Compound & Case & Functional & Remark & Intensity-weighted average harmonic wavenumber [cm^-1] \\
\hline
amorphous SiO$_{2}$ surface model (OH coverage = 4.1 nm⁻²) & band of the antisymmetric deformation of CH3 bonded to C (3 modes per cell) at the reacting site before the step O-H* + (O)2Hf(NEtMe)2* → (O)3Hf(NEtMe)* + HNEtMe (earlier: Hf(NEtMe)4 binds at O-H and loses NEtMe as HNEtMe, then the grafted group loses NEtMe as HNEtMe to another O-H), 1.5 nm² cell & DFT-PBEsol & such values missed their lab check in r2SCAN+rVV10; one small patch, and a learned potential made the glass & 1418 \\
β-Si$_{3}$N$_{4}$(10$\bar{1}$0) with NH$_{2}$ and NH coverages of 4.5 and 4.5 nm⁻² & band of the N-H stretch of weakly hydrogen-bonded NH bonded to two Si (3 modes per cell) at the reacting site after the step N-H* + HfCl4 → N-HfCl3* + HCl, 1.3 nm² cell & rev-vdW-DF2 & such values missed their lab check in r2SCAN+rVV10; the product may have lower forms & 3379 \\